formula, space group, case, theory, remark, result
HfZrO4 (hafnium zirconium oxide), #7, "defect pair of a missing oxygen atom and magnesium on the hafnium site (V_O–Mg_Hf), on the O sublattice with 2 Hf and 1 Zr neighbours, average bond length 2.11 Å, total magnetization 1 μB for q = -1 and 0 μB for q = -2, in a metastable structure at q = -2", HISS + one-dimensional multiphonon theory with HSE06 coupling, "such values missed their lab check badly, and real capture can be far faster", direct multiphonon capture cross-section at 300 K (electron capture at charge -1) 3.1e-16 cm²
c-Si, -, "defect pair of a gallium substitutional and a gallium substitutional (Ga_Si–Ga_Si), total spin moment of 1 μB in the -1 charge state and 0 μB in the -2 charge state", hybrid DFT (HSE06), the pair isn't bound at some charges, transition level above valence band (-1/-2) 0.91 eV; transition level below conduction band (-1/-2) 0.23 eV
am-In2O3, -, "In atom (bonded to 5 O; 3.46 Å from the defect) at an O vacancy with one H 2.1 Å away (charge -1; as H on metal; the missing O was bonded to 3 In; the metals nearest to the vacant site are In at 1.6 Å, In at 1.8 Å, In at 2.1 Å, In at 3.6 Å and In at 3.8 Å)", DFT (r2SCAN), "such values missed their lab check, which had only other elements; a learned potential made the glass; it may ionize in a larger cell; metals trap two of the electrons, and in HSE06 such forms are almost never as stable as charge +1", quadrupole coupling C_Q of ¹¹⁵In 124 MHz; field-gradient asymmetry η 0.34
MgO, Fm-3m, "Ga on Mg's site next to N on O's site, in its lowest form at each charge", hybrid DFT (HSE06), the pair may not be bound; the supercell may bias an open shell's anisotropy; not checked against measurements, transition level above the valence band top at a hydrostatic volume change of -1.5% (+2/+1) 0.332 eV; transition level above the valence band top at a hydrostatic volume change of +1.5% (+2/+1) 0.433 eV; transition level above the valence band top at -2% biaxial strain in the (001) plane in the most favourable orientation (+2/+1) 0.243 eV; transition level above the valence band top at +2% biaxial strain in the (001) plane in the most favourable orientation (+2/+1) 0.466 eV; transition level above the valence band top at -1% strain under uniaxial stress along [110] in the most favourable orientation (+2/+1) 0.319 eV; transition level above the valence band top at +1% strain under uniaxial stress along [110] in the most favourable orientation (+2/+1) 0.331 eV
S3 Se1 Zn4, #215, "interstitial arsenic (As_i), ordered phase of the alloy", DFT (r2SCAN), the spin is unsure; a lower state may be missing; the guest may have taken a host atom's site, unpaired electrons (charge +3) 0.0
one Br atom filling a single Ru vacancy 4.2 Å beneath the Al/Ru-terminated (110) facet of RuAl, -, -, r²SCAN+rVV10 on rescaled rev-vdW-DF2 geometries, the same calculation in rev-vdW-DF2 missed its lab check on pure metals; the slab may have a lower magnetic state, "substitution energy (Br taken from gaseous HBr minus ½ H2, Ru returned to solid Ru) 3.83 eV"
bare GaAs(110), -, "O atom (bonded to O, and to As of the surface) of intact adsorbed O2, coverage 0.74 per nm²", PBEsol ΔSCF on r²SCAN+rVV10 geometries, "its lab check passed, but had no case like this; a bond of the surface opens; less sure, as electrons probably drifted into a level that the hole pulls down", "core-level O 1s binding energy (from the vacuum level of the adsorbate-free surface, calibrated to one measured line) 536.70 eV"
am-Ga2O3, -, "Ga atom (bonded to 5 O; 2.38 Å from the defect) at interstitial H (charge -1; as a hydroxyl; nearest metals Ga at 2.3 Å, Ga at 2.3 Å, Ga at 2.4 Å, Ga at 2.5 Å and Ga at 2.9 Å)", LAK on r²SCAN geometries, such values missed their lab check; a learned potential made the glass; metals trap two of the electrons; includes a lasting rearrangement of the glass, quadrupole coupling C_Q of ⁷¹Ga -17.0 MHz
Be-Ti co-doped wurtzite AlN with 8.33% Be and 8.33% Ti on the cation sites, -, "fully relaxed, one Al40Be4Ti4N48 SQS, uniform switching through the layered hexagonal (P6_3/mmc) structure", DFT (PBEsol), not checked against measurements, "switching barrier 128.4 meV per formula unit; energy of the reversed state relative to the start, with the dopants left in place -2.3 meV per formula unit; spontaneous polarization (half the charge switched along c) 130.3 μC/cm²"
wurtzite GaN, #186, "defect pair of phosphorus on the nitrogen site and manganese on the gallium site (P_N–Mn_Ga), charge 0, spin 2, about C3v symmetry, nucleus: Mn with 3 N at 1.99 Å and 1 P at 2.24 Å, part of the defect and with the most spin", DD-PBE0 on HSE06 geometries, not checked against measurements, quadrupole coupling eQVzz/h of ⁵⁵Mn 130 MHz
interstitial O near the interface of monoclinic HfO2(001) on amorphous SiO2, -, "0.1 Å into the amorphous SiO2 from interface 2, bonded to 2 Si at charge 0, bonded to 2 Si at charge -2", hybrid DFT (HSE06), one site in one model; the defect moves or rebonds away from this site; its depth differs with its charge; this method missed its lab check, isotropic O-17 hyperfine coupling of the atom with the most spin (charge state -1) -32.9 MHz
ZnTe, F-43m, interstitial Ag, hybrid DFT (HSE06), a lower state may be missing; the guest may have taken a host atom's site; this method missed its lab check, lowest stable charge -1 e
reaction N2H4* → 2 NH2* on Ru(0001) precovered with 1.3 hfac per nm², -, "1.59 nm² cell, hfac: hexafluoroacetylacetonate", rev-vdW-DF2, not checked against measurements, reaction energy (each species adsorbed separately) -1.00 eV
θ-Al2O3, -, "defect pair of interstitial hydrogen and hafnium on the aluminum site (H_i–Hf_Al), charge -1, spin 1/2, on the Al site with 6 O at a mean 1.93 Å, about Cs symmetry, nucleus: Al with 6 O at 1.86 to 2.06 Å, 3.13 Å from the atom with the most spin, mean of 2 alike", DD-PBE0 on HSE06 geometries, -, quadrupole coupling eQVzz/h of ²⁷Al 5.19 MHz; net spin on the atom (in its Voronoi cell) 0.004 electrons
HfF4(-111) slab, -, "reaction Hf* + 4 F* + 3 C2H6(g) → Hf vacancy + HfF(C2H5)3(g) + 3 HF(g) at a top Hf atom (originally bonded to 6 F), simulation cell with a 1.78 nm² cross-section parallel to the surface", r²SCAN+rVV10, this method missed its lab check on which materials etch, overall reaction energy per atom removed 10.43 eV
RuSi, Pm-3m, "Ga migration by the vacancy mechanism, on Ru's site, paired with a vacancy of Ru", DFT (r2SCAN), not checked against measurements; activation energies built on it missed their lab check, migration barrier (in all three dimensions) 3.61 eV; top of the highest hop in which the guest moves (above the lowest guest-vacancy pair) 3.61 eV